An O atom (bonded to 1 In and 3 Zn; 2.72 Å from the defect) at interstitial H (charge -1; as H on metal; nearest metals Zn at 1.5 Å, Zn at 1.8 Å, Zn at 1.9 Å, Zn at 2.9 Å and Zn at 3.4 Å) in amorphous In-Ga-Zn oxide (In:Ga:Zn = 2:1:3) was studied in r2SCAN (remark: not checked against measurements; a learned potential made the glass; usually not the lowest form at this charge; includes a lasting rearrangement of the glass; without the cell's charged background, about 0.2 eV higher per unit of positive charge; with the core hole its sign may differ), where its initial-state O 1s core-level binding energy shift relative to the O average in the defect-free film equals 0.51 eV and its initial-state contribution to the O 1s binding energy shift, referenced to the same atom with no defect present equals 0.01 eV.
An O atom (bonded to 1 In and 3 Zn; 3.52 Å from the defect) at an O vacancy (charge +2; the missing O was bonded to 1 In and 3 Zn; nearest metals Zn at 2.0 Å, Zn at 2.1 Å, Zn at 2.5 Å, In at 2.8 Å and In at 2.9 Å) in amorphous ternary oxide containing indium and zinc in a mole ratio of 1 to 2 was studied in r2SCAN (remark: not checked against measurements; a learned potential made the glass; includes a lasting rearrangement of the glass; without the cell's charged background, about 0.2 eV higher per unit of positive charge; with the core hole its sign may differ), where its initial-state O 1s core-level binding energy shift relative to the O average in the defect-free film equals 0.72 eV and its initial-state contribution to the O 1s binding energy shift, referenced to the same atom with no defect present equals 0.30 eV.
Within r2SCAN, an O atom (bonded to 1 Ga and 2 Zn; 3.60 Å from the defect) at an O vacancy (charge +2; the missing O was bonded to 2 Ga and 1 Zn; nearest metals Zn at 2.2 Å, Ga at 2.9 Å, Ga at 3.4 Å, Ga at 3.4 Å and Zn at 3.4 Å) in amorphous ternary oxide containing gallium and zinc in a mole ratio of 2 to 1 (remark: not checked against measurements; a learned potential made the glass; includes a lasting rearrangement of the glass; without the cell's charged background, about 0.2 eV higher per unit of positive charge; with the core hole its sign may differ) is found to have an initial-state O 1s core-level binding energy shift relative to the O average in the defect-free film of -1.06 eV and an initial-state contribution to the O 1s binding energy shift, referenced to the same atom with no defect present of 0.32 eV.
An O atom (bonded to 2 In, 1 Ga and 1 Zn; 2.96 Å from the defect) at an O vacancy holding one H (charge +1; as H on metal; the missing O was bonded to 2 In and 1 Ga; nearest metals Ga at 2.0 Å, In at 2.3 Å, In at 2.7 Å, Zn at 3.7 Å and Ga at 3.8 Å) in amorphous In-Ga-Zn oxide (In:Ga:Zn = 10:1:1) was studied in r2SCAN (remark: not checked against measurements; a learned potential made the glass; without the cell's charged background, about 0.2 eV higher per unit of positive charge; with the core hole its sign may differ), where its initial-state O 1s core-level binding energy shift relative to the O average in the defect-free film equals 0.54 eV and its initial-state contribution to the O 1s binding energy shift, referenced to the same atom with no defect present equals -0.05 eV.
An O atom (bonded to 3 Ga; 2.72 Å from the defect) at an O vacancy holding two H (charge 0; as two H on metals; the missing O was bonded to 3 Ga; nearest metals Ga at 1.7 Å, Ga at 1.9 Å, Ga at 2.1 Å, Zn at 2.9 Å and Ga at 3.0 Å) in amorphous ternary oxide containing gallium and zinc in a mole ratio of 5 to 1 was studied in r2SCAN (remark: not checked against measurements; a learned potential made the glass; with the core hole its sign may differ), where its initial-state O 1s core-level binding energy shift relative to the O average in the defect-free film equals 0.22 eV and its initial-state contribution to the O 1s binding energy shift, referenced to the same atom with no defect present equals 0.01 eV.
An O atom (bonded to 2 In and 1 Ga; 3.85 Å from the defect) at an O vacancy with one H 3.7 Å away (charge -1; as H on metal; the missing O was bonded to 1 In, 1 Ga and 1 Zn; the metals nearest to the vacant site are In at 2.2 Å, In at 2.6 Å, Ga at 3.3 Å, Zn at 3.6 Å and Ga at 3.8 Å) in amorphous indium gallium zinc oxide with an atomic ratio of In:Ga:Zn = 2:1:1 was studied in r2SCAN (remark: not checked against measurements; a learned potential made the glass; it may ionize in a larger cell; metals trap two of the electrons, and in HSE06 such forms are almost never as stable as charge +1; includes a lasting rearrangement of the glass; without the cell's charged background, about 0.2 eV higher per unit of positive charge; with the core hole its sign may differ), where its initial-state O 1s core-level binding energy shift relative to the O average in the defect-free film equals 0.00 eV and its initial-state contribution to the O 1s binding energy shift, referenced to the same atom with no defect present equals 0.18 eV.
An O atom (of a hydroxyl; neighbours Ga at 2.00 Å (which has 5 O), In at 2.13 Å (5 O), In at 2.47 Å (5 O); H at 1.000 Å; 1.0 Å from the defect) at interstitial H (charge +1; as a hydroxyl; nearest metals Zn at 2.5 Å, Ga at 2.5 Å, Zn at 2.5 Å, In at 2.7 Å and In at 2.7 Å) in amorphous indium gallium zinc oxide with an atomic ratio of In:Ga:Zn = 2:1:2 was studied in r2SCAN (remark: not checked against measurements; a learned potential made the glass; includes a lasting rearrangement of the glass; without the cell's charged background, about 0.2 eV higher per unit of positive charge; with the core hole its sign may differ), where its initial-state O 1s core-level binding energy shift relative to the O average in the defect-free film equals 0.43 eV and its initial-state contribution to the O 1s binding energy shift, referenced to the same atom with no defect present equals 0.81 eV.
An O atom (bonded to 1 In, 1 Ga and 1 Zn; 2.98 Å from the defect) at an O vacancy (charge +2; the missing O was bonded to 2 In and 2 Zn; nearest metals Zn at 2.2 Å, In at 2.2 Å, Zn at 2.6 Å, In at 2.6 Å and Ga at 3.3 Å) in amorphous indium gallium zinc oxide with an atomic ratio of In:Ga:Zn = 5:1:6 was studied in r2SCAN (remark: not checked against measurements; a learned potential made the glass; without the cell's charged background, about 0.2 eV higher per unit of positive charge; with the core hole its sign may differ), where its initial-state O 1s core-level binding energy shift relative to the O average in the defect-free film equals 0.41 eV and its initial-state contribution to the O 1s binding energy shift, referenced to the same atom with no defect present equals 0.14 eV.
An O atom (bonded to 2 Ga and 1 Zn; 3.55 Å from the defect) at an O vacancy holding one H (charge -1; as H on metal; the missing O was bonded to 2 Ga and 1 Zn; nearest metals Ga at 1.9 Å, Zn at 2.1 Å, Ga at 2.6 Å, Zn at 3.0 Å and Zn at 3.1 Å) in amorphous ternary oxide containing gallium and zinc in a mole ratio of 1 to 1 was studied in r2SCAN (remark: not checked against measurements; a learned potential made the glass; metals trap two of the electrons; without the cell's charged background, about 0.2 eV higher per unit of positive charge; with the core hole its sign may differ), where its initial-state O 1s core-level binding energy shift relative to the O average in the defect-free film equals -0.44 eV and its initial-state contribution to the O 1s binding energy shift, referenced to the same atom with no defect present equals -0.45 eV.
Within r2SCAN, an O atom (bonded to 3 Ga; 2.78 Å from the defect) at an O vacancy (charge 0; the missing O was bonded to 3 Ga; nearest metals Ga at 1.4 Å, Ga at 1.7 Å, Ga at 2.3 Å, Ga at 3.3 Å and Ga at 3.4 Å) in Ga2O3 with an amorphous structure (remark: not checked against measurements; a learned potential made the glass; includes a lasting rearrangement of the glass; with the core hole its sign may differ) is found to have an initial-state O 1s core-level binding energy shift relative to the O average in the defect-free film of 0.28 eV and an initial-state contribution to the O 1s binding energy shift, referenced to the same atom with no defect present of 0.50 eV.
Within r2SCAN, an O atom (neighbours In at 2.05 Å (which has 5 O), Zn at 2.05 Å (4 O), In at 2.08 Å (5 O); 2.72 Å from the defect) at an O vacancy with one H 3.7 Å away (charge -1; as H on metal; the missing O was bonded to 1 In and 2 Zn; the metals nearest to the vacant site are Zn at 1.7 Å, In at 1.8 Å, Zn at 1.8 Å, Zn at 3.0 Å and In at 3.4 Å) in amorphous In-Zn oxide (In:Zn = 2:1) (remark: not checked against measurements; a learned potential made the glass; it may ionize in a larger cell; metals trap two of the electrons, and in HSE06 such forms are almost never as stable as charge +1; without the cell's charged background, about 0.2 eV higher per unit of positive charge; with the core hole its sign may differ) is found to have an initial-state O 1s core-level binding energy shift relative to the O average in the defect-free film of -0.11 eV and an initial-state contribution to the O 1s binding energy shift, referenced to the same atom with no defect present of 0.40 eV.
Within r2SCAN, an O atom (bonded to 4 Zn; 3.38 Å from the defect) at an O vacancy holding one H (charge -1; as H on metal; the missing O was bonded to 4 Zn; nearest metals Zn at 1.8 Å, Zn at 1.8 Å, Zn at 2.0 Å, Zn at 2.2 Å and Ga at 3.1 Å) in amorphous ternary oxide containing gallium and zinc in a mole ratio of 1 to 2 (remark: not checked against measurements; a learned potential made the glass; it may ionize in a larger cell; metals trap two of the electrons, and in HSE06 such forms are almost never as stable as charge +1; without the cell's charged background, about 0.2 eV higher per unit of positive charge; with the core hole its sign may differ) is found to have an initial-state O 1s core-level binding energy shift relative to the O average in the defect-free film of -0.31 eV and an initial-state contribution to the O 1s binding energy shift, referenced to the same atom with no defect present of 0.07 eV.
Within r2SCAN, an O atom (neighbours Ga at 1.98 Å (which has 5 O), In at 2.19 Å (4 O), In at 2.26 Å (6 O), In at 2.30 Å (5 O); 2.63 Å from the defect) at an O vacancy holding one H (charge +1; as H on metal; the missing O was bonded to 3 In and 1 Ga; nearest metals In at 2.1 Å, In at 2.1 Å, Ga at 2.4 Å, In at 2.6 Å and In at 3.6 Å) in amorphous ternary oxide containing indium and gallium in a mole ratio of 3 to 1 (remark: not checked against measurements; a learned potential made the glass; without the cell's charged background, about 0.2 eV higher per unit of positive charge; with the core hole its sign may differ) is found to have an initial-state O 1s core-level binding energy shift relative to the O average in the defect-free film of 0.50 eV and an initial-state contribution to the O 1s binding energy shift, referenced to the same atom with no defect present of 0.34 eV.
An O atom (bonded to 1 Ga and 2 Zn; 2.46 Å from the defect) at an O vacancy holding one H (charge -1; as H on metal; the missing O was bonded to 1 In, 1 Ga and 2 Zn; nearest metals Zn at 1.5 Å, Ga at 1.7 Å, Zn at 2.0 Å, In at 2.6 Å and Ga at 3.5 Å) in amorphous In-Ga-Zn oxide (In:Ga:Zn = 1:3:6) was studied in r2SCAN (remark: not checked against measurements; a learned potential made the glass; metals trap two of the electrons, and in HSE06 such forms are almost never as stable as charge +1; without the cell's charged background, about 0.2 eV higher per unit of positive charge; with the core hole its sign may differ), where its initial-state O 1s core-level binding energy shift relative to the O average in the defect-free film equals 0.01 eV and its initial-state contribution to the O 1s binding energy shift, referenced to the same atom with no defect present equals -0.33 eV.
Within r2SCAN, an O atom (bonded to 2 In and 1 Zn; 3.46 Å from the defect) at an O vacancy (charge +2; the missing O was bonded to 1 In and 3 Zn; nearest metals In at 1.9 Å, Zn at 2.2 Å, Zn at 2.6 Å, Zn at 3.0 Å and Zn at 3.3 Å) in amorphous ternary oxide containing indium and zinc in a mole ratio of 1 to 1 (remark: not checked against measurements; a learned potential made the glass; includes a lasting rearrangement of the glass; without the cell's charged background, about 0.2 eV higher per unit of positive charge; with the core hole its sign may differ) is found to have an initial-state O 1s core-level binding energy shift relative to the O average in the defect-free film of -0.38 eV and an initial-state contribution to the O 1s binding energy shift, referenced to the same atom with no defect present of 0.27 eV.
An O atom (bonded to 3 In; to 4 In without the defect; 2.53 Å from the defect) at an O vacancy with one H 2.6 Å away (charge -1; as H on metal; the missing O was bonded to 4 In; the metals nearest to the vacant site are In at 1.8 Å, In at 2.1 Å, In at 2.3 Å, In at 3.0 Å and In at 3.9 Å) in In2O3 with an amorphous structure was studied in r2SCAN (remark: not checked against measurements; a learned potential made the glass; it may ionize in a larger cell; metals trap two of the electrons, and in HSE06 such forms are almost never as stable as charge +1; without the cell's charged background, about 0.2 eV higher per unit of positive charge; with the core hole its sign may differ), where its initial-state O 1s core-level binding energy shift relative to the O average in the defect-free film equals -0.03 eV and its initial-state contribution to the O 1s binding energy shift, referenced to the same atom with no defect present equals -0.40 eV.